Simulation summary

Compound, Symmetry, Case, observed, Functional, Magnetic moment per atom [Bohr magnetons per atom]
D03 triiron aluminide, -, at a pressure of 10 GPa, Fe3Al (Fm-3m) at ambient pressure: saturation moment per atom = 1.3 μB, DFT (r2SCAN), 1.8
Co2HfPt2, I4/mmm, -, -, DFT (PBEsol), 0.6
Fe2PtPd, Pmm2, using the Fe2PtNi cell parameters, -, DFT (LDA), 1.5
rutile manganese(II) fluoride, -, -, -, r2SCAN0, 0.0